First-principles data

Crystal & System & Functional & Remark & Thermodynamic energy threshold E_thr at 0 K [eV] \\
\hline
gas-phase dissociative electron attachment e⁻ + tBu-dad → (CH3)2CNCHCHNC(CH3)3 + CH3⁻ & parent molecule: 1,4-di-tert-butyl-1,4-diazabutadiene & ωB97M-V//ωB97X-D3(BJ) & not checked against measurements & 2.80 \\